Relaxed structures from a DFT study of an O vacancy near the interface of amorphous SiO2 on β-Ga2O3(-201)

They can include metastable forms and reference structures, such as a clean host or a free molecule. Learned potentials proposed many of the starting structures, and made any amorphous part.

A periodic cell (Ga60O155Si33, charge +2), relaxed in r2SCAN:
248
Lattice="10.5862 0 0 0.3246 10.5813 0 0 0 27.0751" pbc="T T T"
Ga 10.661 2.629 0.101
Ga 4.184 6.826 0.258
Ga 8.002 0.663 0.41
O 9.797 1.191 0.862
O 5.92 7.188 0.856
O 3.705 5.2 0.967
O 8.094 9.466 0.99
O 1.544 3.043 1.056
O 2.013 0.347 1.186
O 8.809 6.284 1.184
O 3.109 8.034 1.322
Ga 6.417 8.855 1.312
O 10.735 8.857 1.301
O 6.515 4.426 1.434
O 7.002 1.693 1.512
O 4.208 2.412 1.521
Ga 2.054 4.713 1.479
O 5.164 10.135 1.463
O 0.845 6.04 1.66
Ga 4.746 4.125 2.192
Ga 6.794 6.116 2.208
Ga 0.225 0.131 2.278
Ga 5.359 1.187 2.361
Ga 2.546 2.052 2.363
Ga 1.565 7.624 2.373
Ga 9.05 8.633 2.423
Ga 3.605 9.591 2.421
Ga 7.391 3.242 2.556
Ga 9.801 5.675 2.7
O 7.282 7.993 2.998
O 2.859 3.877 3.16
O 0.895 1.554 3.323
O 5.268 5.689 3.34
O 1.776 9.34 3.305
O 9.626 10.168 3.327
O 3.556 0.755 3.446
O 8.074 5.129 3.425
O 5.774 2.905 3.538
O 10.042 7.376 3.491
O 6.447 0.094 3.628
O 8.674 2.33 3.57
O 0.217 4.384 3.616
O 4.636 8.526 3.637
O 2.428 6.544 3.703
Ga 8.084 0.682 4.208
Ga 10.356 2.701 4.234
Ga 4.175 6.842 4.238
Ga 1.877 4.903 4.339
Ga 6.272 9.039 4.293
Ga 1.58 9.44 5.233
Ga 3.447 0.943 5.326
Ga 7.812 5.226 5.312
Ga 5.617 3.093 5.375
Ga 9.965 7.369 5.397
O 7.342 3.537 5.838
O 9.528 5.642 5.833
O 1.103 7.762 5.813
O 3.27 9.835 5.808
O 5.14 1.393 5.87
O 0.091 0.063 6.002
O 2.291 2.184 6.041
O 6.622 6.437 5.985
O 8.735 8.568 5.987
O 7.939 0.77 6.051
O 10.147 2.841 6.067
O 4.421 4.288 6.051
O 1.697 4.936 6.131
O 3.893 7.027 6.072
O 6.048 9.181 6.095
Ga 0.739 1.578 7.102
Ga 8.33 2.477 7.115
Ga 5.073 5.817 7.114
Ga 2.122 6.695 7.121
Ga 7.222 7.948 7.13
Ga 4.269 8.815 7.12
Ga 9.42 10.081 7.071
Ga 6.116 0.377 7.173
Ga 2.918 3.679 7.174
Ga 10.525 4.566 7.153
O 9.535 1.244 8.097
O 3.3 5.43 8.127
O 0.551 6.119 8.108
O 5.476 7.553 8.087
O 2.718 8.228 8.093
O 7.649 9.708 8.087
O 4.875 10.365 8.115
O 6.795 1.907 8.168
O 1.137 3.329 8.164
O 8.969 3.981 8.155
O 8.298 6.819 8.249
O 10.461 8.952 8.212
O 1.755 0.494 8.297
O 6.137 4.718 8.273
O 3.967 2.606 8.361
Ga 7.792 5.177 8.927
Ga 9.964 7.307 8.864
Ga 1.546 9.412 8.876
Ga 3.414 0.949 9.009
Ga 5.623 3.089 9.004
Ga 9.373 1.348 9.969
Ga 3.15 5.54 10.008
Ga 5.288 7.681 9.976
Ga 7.452 9.833 9.985
Ga 0.984 3.432 10.07
O 4.86 5.962 10.445
O 7.027 8.088 10.368
O 9.193 10.236 10.376
O 0.457 1.764 10.565
O 2.674 3.876 10.603
O 2.026 6.788 10.737
O 9.834 7.318 10.697
O 4.194 8.937 10.664
O 1.331 9.431 10.696
O 5.988 0.395 10.807
O 3.169 1.157 10.804
O 5.636 3.26 10.839
O 7.684 5.215 10.781
O 10.375 4.586 10.923
O 8.336 2.298 11.272
Ga 7.987 7.054 11.624
Ga 10.237 9.182 11.63
Ga 0.515 6.187 11.708
Ga 2.709 8.38 11.745
Ga 5.742 4.935 11.838
Ga 1.505 0.714 11.928
Ga 6.442 1.858 11.995
Ga 8.785 4.145 11.995
Ga 4.678 10.471 11.97
Ga 3.557 2.826 12.055
O 8.643 8.676 12.454
O 10.391 0.184 12.644
O 6.373 6.505 12.611
O 2.954 10.011 12.695
O 4.776 1.604 12.798
O 0.704 7.868 12.834
O 1.934 2.324 12.934
O 4.197 4.451 12.857
Ga 9.137 1.414 12.995
O 1.445 5.161 13.012
O 8.975 5.957 12.951
O 3.664 7.284 12.973
O 6.972 3.703 13.165
O 5.713 9.384 13.172
O 7.481 0.753 13.342
O 9.698 3.117 13.357
Ga 7.486 9.521 13.568
Ga 3.099 5.719 13.659
Ga 5.386 7.652 13.718
Ga 0.854 3.557 13.759
Si 8.412 6.574 14.435
Si 0.558 7.887 14.473
O 7.381 7.851 14.53
Si 6.967 3.873 14.833
O 0.859 9.385 14.952
O 1.668 6.857 15.061
O 9.777 7.225 15.051
O 7.782 5.256 15.165
O 4.782 7.222 15.375
O 7.633 2.548 15.502
O 5.477 3.979 15.498
O 0.722 4.203 15.462
O 9.222 0.394 15.579
O 3.126 5.153 15.677
Si 1.487 5.503 15.98
Si 0.449 10.448 16.092
O 1.103 1.156 16.27
Si 8.067 1.26 16.374
O 3.211 2.774 16.401
Si 4.161 4.074 16.416
Si 4.791 8.01 16.748
O 3.83 9.342 16.83
O 6.817 0.341 16.859
O 6.319 8.47 17.113
Si 2.082 2.006 17.273
O 0.912 5.957 17.39
O 0.444 9.58 17.445
O 8.877 1.714 17.687
O 4.458 4.538 17.945
O 4.196 7.106 17.976
Si 6.692 9.783 17.967
O 2.967 1.047 18.198
O 8.056 4.141 18.189
O 1.263 2.965 18.301
Si 3.747 10.099 18.275
O 9.098 6.414 18.738
Si 8.419 2.717 18.849
Si 4.819 5.886 18.816
O 6.419 6.119 18.839
Si 10.72 6.271 18.782
O 5.307 10.12 18.799
Si 0.927 9.219 18.949
O 7.936 9.512 18.98
Si 7.849 5.454 19.121
O 2.52 9.448 19.145
O 0.692 7.67 19.316
O 7.044 2.176 19.526
Si 0.594 3.435 19.709
O 9.686 2.818 19.849
O 0.517 5.05 19.759
O 10.468 10.094 19.857
O 4.224 5.874 20.33
Si 8.911 9.774 20.251
O 7.838 4.958 20.666
Si 6.845 1.548 21.011
O 1.409 2.997 21.024
O 7.956 0.392 21.122
O 5.337 0.979 21.183
O 9.003 8.515 21.281
O 3.184 10.319 21.706
Si 4.304 5.576 21.937
Si 7.213 4.327 22.025
O 7.235 2.708 22.066
Si 4.061 0.797 22.15
O 5.652 4.717 22.183
O 3.429 2.242 22.426
Si 2.248 3.317 22.36
O 2.947 4.769 22.357
O 0.789 8.784 22.496
Si 9.736 8.601 22.723
Si 2.075 9.741 22.787
O 4.401 6.868 22.931
O 8.162 4.87 23.215
O 1.113 0.507 23.412
O 9.318 7.27 23.547
O 9.148 9.917 23.506
O 4.628 0.294 23.581
O 1.257 3.089 23.687
O 2.984 9.118 23.968
Si 8.182 6.227 24.09
O 6.689 6.79 24.083
Si 0.7 1.718 24.324
Si 5.144 7.13 24.379
Si 4.293 9.849 24.613
O 9.716 1.564 24.687
Si 8.842 0.152 24.887
O 5.319 8.675 24.924
O 8.483 5.87 25.629
O 4.318 6.434 25.575
O 7.564 0.651 25.719
O 1.282 1.488 25.919
O 9.827 9.643 25.928
O 3.516 0.075 25.961
O 1.668 9.316 26.326
O 10.602 7.096 26.429
Si 2.066 0.149 26.625
Si 10.82 8.668 26.706
Si 9.544 5.866 26.814
O 10.105 4.34 26.948

A periodic cell (Ga60O155Si33, charge +2), relaxed in r2SCAN:
248
Lattice="10.5862 0 0 0.3246 10.5813 0 0 0 27.0751" pbc="T T T"
Ga 7.879 0.618 0.27
Ga 3.973 6.903 0.263
O 1.318 3.017 0.817
O 3.513 5.239 0.89
O 5.669 7.241 0.937
O 7.934 9.445 0.872
O 9.612 0.965 0.992
O 0.381 5.725 1.041
O 2.115 0.39 1.125
O 8.76 6.767 1.109
O 6.847 1.681 1.346
Ga 10.221 2.621 1.3
Ga 1.887 4.662 1.261
Ga 6.261 8.897 1.264
O 10.729 8.923 1.288
O 4.085 2.45 1.421
O 6.275 4.566 1.435
O 2.85 8.033 1.372
O 8.986 3.909 1.476
O 5.037 10.169 1.513
Ga 2.424 2.034 2.19
Ga 7.343 3.26 2.237
Ga 4.569 4.14 2.158
Ga 5.254 1.252 2.315
Ga 8.856 8.466 2.253
Ga 10.53 0.012 2.407
Ga 6.447 6.192 2.358
Ga 3.424 9.669 2.371
Ga 9.469 5.478 2.534
Ga 1.293 7.738 2.462
O 0.535 1.726 3.027
O 2.616 3.866 3
O 7.076 8.034 2.983
O 10.066 7.263 3.308
O 3.336 0.841 3.429
O 5.669 2.928 3.425
O 4.949 5.687 3.384
O 1.596 9.451 3.361
O 9.369 9.969 3.363
O 7.831 5.372 3.46
O 2.158 6.473 3.527
O 6.245 0.134 3.61
O 8.449 2.268 3.574
O 10.611 4.394 3.591
O 4.393 8.564 3.621
Ga 7.901 0.618 4.198
Ga 3.868 6.895 4.192
Ga 6.049 9.077 4.245
Ga 10.077 2.744 4.27
Ga 1.689 4.836 4.274
Ga 3.334 0.994 5.3
Ga 5.538 3.106 5.27
Ga 7.697 5.26 5.33
Ga 9.879 7.36 5.262
Ga 1.478 9.484 5.311
O 1.008 7.767 5.733
O 5.034 1.424 5.828
O 7.244 3.554 5.812
O 9.433 5.659 5.794
O 3.181 9.878 5.809
O 8.667 8.541 5.945
O 10.553 0.124 5.973
O 7.812 0.756 6.048
O 2.147 2.209 6.005
O 4.332 4.278 6.007
O 6.492 6.452 5.986
O 3.729 7.036 6.026
O 10.015 2.866 6.08
O 1.595 4.943 6.072
O 5.936 9.189 6.058
Ga 6.019 0.396 7.134
Ga 0.617 1.613 7.128
Ga 8.208 2.494 7.131
Ga 2.822 3.691 7.124
Ga 10.416 4.595 7.14
Ga 4.963 5.817 7.066
Ga 2.019 6.709 7.086
Ga 7.13 7.953 7.081
Ga 4.174 8.84 7.115
Ga 9.309 10.088 7.053
O 9.428 1.265 8.104
O 6.674 1.917 8.143
O 1.035 3.352 8.143
O 8.859 4.018 8.127
O 3.203 5.441 8.085
O 0.463 6.138 8.072
O 5.359 7.565 8.051
O 2.604 8.253 8.05
O 7.557 9.696 8.052
O 4.793 10.383 8.094
O 8.199 6.829 8.222
O 10.381 8.965 8.167
O 1.665 0.507 8.271
O 3.861 2.622 8.322
O 6.03 4.735 8.257
Ga 9.867 7.324 8.822
Ga 7.683 5.196 8.92
Ga 1.449 9.431 8.868
Ga 3.327 0.965 8.976
Ga 5.514 3.106 8.982
Ga 5.221 7.686 9.944
Ga 9.282 1.37 10.014
Ga 3.075 5.545 9.974
Ga 7.412 9.804 9.956
Ga 0.921 3.423 10.061
O 6.964 8.065 10.345
O 9.15 10.224 10.342
O 4.782 5.975 10.427
O 0.404 1.75 10.544
O 2.612 3.881 10.572
O 4.134 8.937 10.646
O 1.965 6.789 10.732
O 9.777 7.313 10.658
O 1.274 9.442 10.685
O 5.969 0.357 10.808
O 3.139 1.161 10.776
O 5.504 3.258 10.825
O 7.603 5.216 10.774
O 10.304 4.559 10.925
O 8.17 2.391 11.105
Ga 7.936 7.028 11.603
Ga 10.182 9.198 11.612
Ga 0.428 6.184 11.687
Ga 2.657 8.38 11.737
Ga 5.696 4.945 11.791
Ga 1.461 0.724 11.904
Ga 4.65 10.465 11.95
Ga 6.472 1.835 11.953
Ga 3.578 2.808 11.99
Ga 8.718 4.047 11.966
O 8.593 8.661 12.415
O 6.33 6.487 12.614
O 10.364 0.166 12.656
O 2.916 10.02 12.669
O 4.796 1.588 12.767
O 4.174 4.437 12.837
O 0.677 7.882 12.814
O 1.938 2.321 12.893
O 8.971 5.955 12.92
O 1.397 5.16 12.969
O 3.624 7.293 12.988
O 7 3.693 13.159
O 5.66 9.363 13.166
O 9.689 3.022 13.345
O 7.493 0.721 13.363
Ga 9.219 1.258 13.505
Ga 7.43 9.496 13.525
Ga 3.059 5.698 13.59
Ga 0.842 3.546 13.701
Ga 5.349 7.63 13.727
Si 8.429 6.585 14.405
O 7.378 7.842 14.506
Si 0.571 7.885 14.452
Si 7.017 3.891 14.815
O 1.665 6.833 15.02
O 9.779 7.26 15.03
O 0.9 9.376 14.963
O 7.851 5.255 15.156
O 0.773 4.171 15.42
O 4.845 7.227 15.424
O 9.38 0.562 15.49
O 7.679 2.56 15.521
O 5.542 4.029 15.481
O 3.164 5.172 15.669
Si 1.522 5.477 15.945
Si 0.591 10.479 16.088
O 1.274 1.149 16.254
Si 8.173 1.314 16.416
O 3.34 2.794 16.37
Si 4.234 4.13 16.405
Si 4.918 8.015 16.791
O 7.017 0.309 16.925
O 3.963 9.352 16.861
O 6.455 8.469 17.137
Si 2.242 2.021 17.261
O 0.945 5.931 17.351
O 0.488 9.664 17.461
O 9.063 1.74 17.677
O 4.547 4.579 17.938
Si 6.841 9.752 18.03
O 4.364 7.138 18.059
O 3.147 1.084 18.187
O 1.413 2.988 18.266
O 8.265 4.123 18.275
Si 3.887 10.126 18.295
Si 0.249 6.278 18.771
O 9.218 6.444 18.793
O 5.446 10.122 18.828
Si 8.638 2.69 18.907
Si 4.97 5.88 18.858
O 6.577 6.052 18.875
Si 1.033 9.245 18.944
O 8.055 9.445 19.069
O 2.617 9.517 19.132
Si 8.016 5.435 19.197
O 0.854 7.678 19.243
O 7.282 2.11 19.578
Si 0.798 3.454 19.703
O 0.655 5.063 19.744
O 9.919 2.77 19.884
O 10.579 10.051 19.905
Si 9.044 9.689 20.343
O 4.438 5.854 20.393
O 8.055 4.955 20.749
O 1.694 3.066 20.968
Si 7.045 1.506 21.072
O 8.094 0.302 21.215
O 5.522 0.982 21.214
O 9.185 8.438 21.379
O 3.385 10.276 21.73
Si 4.57 5.526 21.994
O 7.51 2.656 22.11
Si 7.449 4.274 22.096
Si 4.237 0.781 22.176
O 5.872 4.593 22.199
O 3.616 2.232 22.425
Si 2.462 3.336 22.361
O 3.19 4.78 22.426
O 0.963 8.719 22.608
Si 9.903 8.551 22.837
Si 2.239 9.743 22.822
O 4.835 6.782 23.004
O 1.227 0.541 23.28
O 8.348 4.823 23.324
O 4.811 0.312 23.615
O 1.435 3.122 23.628
O 9.34 9.898 23.567
O 9.403 7.252 23.701
O 3.179 9.143 24.001
Si 0.934 1.736 24.303
Si 8.45 6.074 24.332
Si 5.402 7.063 24.522
O 9.932 1.642 24.619
Si 4.539 9.801 24.619
O 6.929 6.503 24.678
Si 9 0.315 24.83
O 5.639 8.654 24.816
O 7.644 0.792 25.557
O 4.292 6.592 25.595
O 1.718 1.441 25.709
O 9.137 5.552 25.761
O 9.938 9.941 26.021
O 4.157 10.48 26.056
O 10.71 7.45 26.272
O 1.844 9.419 26.294
Si 2.331 0.217 26.557
Si 0.383 8.964 26.694
Si 9.819 6.321 26.992

A periodic cell (Ga60O155Si33), relaxed in r2SCAN:
248
Lattice="10.5862 0 0 0.3246 10.5813 0 0 0 27.0751" pbc="T T T"
Ga 7.956 0.578 0.349
Ga 4.026 6.816 0.293
Ga 1.492 4.873 0.408
O 3.334 5.191 0.803
O 5.751 7.19 0.901
O 8 9.381 0.89
O 9.729 0.91 0.959
O 1.385 3.104 0.99
O 9.072 6.572 1
O 2.128 0.397 1.193
Ga 6.318 8.849 1.309
O 10.774 8.852 1.285
O 6.941 1.67 1.389
O 4.132 2.419 1.418
Ga 10.305 2.569 1.377
O 6.226 4.521 1.423
O 3.001 8.036 1.389
O 9.08 3.867 1.518
O 5.118 10.156 1.532
O 0.87 5.884 1.883
Ga 4.442 4.168 2.114
Ga 8.982 8.401 2.238
Ga 5.32 1.263 2.322
Ga 2.485 2.15 2.281
Ga 7.389 3.299 2.273
Ga 6.505 6.129 2.337
Ga 1.483 7.528 2.425
Ga 3.497 9.663 2.402
Ga 0.398 10.517 2.38
Ga 9.672 5.471 2.53
O 7.143 7.984 2.966
O 0.593 1.67 3.074
O 9.451 9.968 3.34
O 3.394 0.803 3.444
O 5.773 2.888 3.433
O 2.931 3.692 3.359
O 7.899 5.28 3.413
O 4.998 5.697 3.363
O 9.96 7.27 3.435
O 1.667 9.36 3.356
O 6.322 0.116 3.634
O 8.515 2.262 3.618
O 4.495 8.576 3.674
O 10.638 4.356 3.777
O 2.28 6.606 3.867
Ga 7.988 0.601 4.174
Ga 1.786 4.854 4.16
Ga 10.152 2.693 4.31
Ga 4.019 6.906 4.278
Ga 6.161 9.057 4.254
Ga 5.571 3.089 5.238
Ga 3.378 0.959 5.29
Ga 7.746 5.229 5.277
Ga 9.892 7.335 5.291
Ga 1.521 9.424 5.269
O 5.062 1.42 5.864
O 7.266 3.552 5.851
O 9.424 5.659 5.9
O 0.979 7.789 5.886
O 3.2 9.856 5.852
O 0.025 0.077 5.994
O 6.555 6.427 6.001
O 8.694 8.528 6.009
O 7.86 0.734 6.053
O 2.203 2.152 6.061
O 10.05 2.814 6.132
O 4.42 4.264 6.064
O 1.647 4.924 6.07
O 3.836 7.048 6.118
O 5.992 9.176 6.08
Ga 9.359 10.057 7.042
Ga 6.066 0.373 7.118
Ga 0.676 1.569 7.122
Ga 8.256 2.475 7.105
Ga 2.865 3.683 7.084
Ga 10.484 4.567 7.118
Ga 5.034 5.795 7.093
Ga 2.06 6.666 7.071
Ga 7.174 7.933 7.102
Ga 4.215 8.81 7.125
O 9.468 1.222 8.102
O 3.253 5.417 8.107
O 0.518 6.091 8.132
O 5.435 7.556 8.094
O 2.662 8.203 8.107
O 7.589 9.694 8.083
O 4.836 10.364 8.119
O 6.738 1.888 8.175
O 1.081 3.324 8.159
O 8.925 3.96 8.185
O 1.685 0.489 8.328
O 6.077 4.731 8.313
O 8.225 6.828 8.294
O 10.39 8.971 8.25
O 3.888 2.624 8.359
Ga 9.917 7.294 8.826
Ga 7.751 5.162 8.917
Ga 1.497 9.39 8.866
Ga 3.362 0.956 8.974
Ga 5.559 3.081 8.967
Ga 9.332 1.345 9.946
Ga 0.94 3.433 10.039
Ga 3.109 5.535 9.962
Ga 5.256 7.679 9.958
Ga 7.41 9.831 9.951
O 6.979 8.101 10.411
O 9.134 10.251 10.415
O 4.804 5.975 10.464
O 0.404 1.776 10.582
O 2.621 3.888 10.61
O 9.806 7.316 10.682
O 4.171 8.929 10.678
O 1.305 9.433 10.698
O 5.962 0.377 10.823
O 3.14 1.155 10.788
O 5.591 3.247 10.826
O 7.641 5.205 10.79
O 2.013 6.78 10.753
O 10.34 4.58 10.928
O 8.302 2.294 11.274
Ga 7.967 7.047 11.612
Ga 10.21 9.177 11.61
Ga 0.483 6.185 11.685
Ga 2.684 8.374 11.742
Ga 5.723 4.935 11.8
Ga 1.48 0.704 11.904
Ga 6.414 1.85 11.982
Ga 3.541 2.808 12.008
Ga 8.758 4.141 11.993
Ga 4.658 10.458 11.957
O 8.643 8.651 12.473
O 10.375 0.17 12.65
O 6.359 6.481 12.63
O 2.933 10.008 12.69
O 4.752 1.594 12.793
O 4.193 4.425 12.843
O 0.696 7.862 12.824
Ga 9.117 1.409 12.947
O 1.925 2.309 12.925
O 8.967 5.955 12.945
O 1.414 5.158 13.003
O 3.646 7.29 12.998
O 6.98 3.688 13.174
O 5.692 9.378 13.186
O 7.471 0.749 13.355
O 9.682 3.106 13.354
Ga 7.471 9.515 13.548
Ga 3.085 5.692 13.59
Ga 0.842 3.541 13.734
Ga 5.376 7.64 13.72
Si 8.414 6.579 14.425
O 7.38 7.849 14.534
Si 0.565 7.882 14.458
Si 6.998 3.866 14.832
O 0.889 9.376 14.943
O 1.67 6.849 15.045
O 9.781 7.231 15.045
O 7.808 5.253 15.167
O 0.751 4.186 15.449
O 4.827 7.237 15.406
O 7.668 2.549 15.526
O 5.511 3.978 15.503
O 9.272 0.389 15.601
O 3.153 5.155 15.654
Si 1.517 5.491 15.95
Si 0.503 10.44 16.088
O 1.162 1.145 16.28
Si 8.125 1.263 16.39
O 3.255 2.78 16.405
Si 4.19 4.092 16.406
Si 4.865 8.03 16.769
O 3.918 9.373 16.846
O 6.882 0.348 16.901
O 6.394 8.479 17.148
Si 2.134 2.006 17.28
O 0.967 5.945 17.372
O 0.529 9.561 17.435
O 8.948 1.709 17.699
O 4.485 4.566 17.935
O 4.268 7.137 18.005
Si 6.771 9.788 18.009
O 3.031 1.06 18.21
O 8.157 4.132 18.173
O 1.317 2.97 18.302
Si 3.827 10.117 18.295
O 9.158 6.438 18.691
Si 4.894 5.896 18.812
O 6.499 6.097 18.779
Si 0.192 6.278 18.755
O 5.382 10.138 18.83
Si 8.498 2.714 18.862
Si 1.016 9.212 18.94
O 8.013 9.508 19.024
Si 7.931 5.455 19.085
O 2.604 9.448 19.15
O 0.774 7.663 19.297
O 7.124 2.187 19.55
Si 0.661 3.451 19.717
O 0.549 5.062 19.74
O 10.569 10.094 19.84
O 9.764 2.811 19.861
O 4.362 5.893 20.342
Si 9.025 9.773 20.276
O 7.934 4.968 20.627
Si 6.982 1.55 21.046
O 1.494 3.07 21.023
O 8.118 0.423 21.12
O 5.511 0.919 21.258
O 9.136 8.537 21.323
O 3.348 10.293 21.721
Si 4.467 5.57 21.949
Si 7.355 4.333 22.007
O 7.413 2.716 22.074
O 5.781 4.652 22.146
Si 4.177 0.816 22.17
O 3.578 2.296 22.245
Si 2.381 3.353 22.343
O 3.087 4.81 22.354
O 0.915 8.797 22.554
Si 9.853 8.653 22.785
Si 2.202 9.784 22.825
O 4.691 6.832 22.945
O 8.304 4.927 23.154
O 1.237 0.596 23.298
O 9.306 10.003 23.514
O 9.343 7.348 23.604
O 4.644 0.455 23.672
O 1.463 3.129 23.685
O 3.119 9.169 24.006
Si 8.376 6.162 24.191
Si 0.954 1.746 24.379
Si 5.324 7.129 24.445
O 6.844 6.563 24.487
Si 4.467 9.852 24.635
O 9.961 1.62 24.71
O 5.598 8.723 24.677
Si 9.011 0.291 24.88
O 7.677 0.769 25.631
O 9.035 5.612 25.558
O 4.291 6.657 25.576
O 1.76 1.468 25.766
O 9.919 9.791 25.957
O 4.137 10.455 26.104
O 0.269 7.361 26.221
O 1.82 9.454 26.325
Si 2.323 0.222 26.64
Si 0.391 8.873 26.698
Si 10.013 6.062 26.759
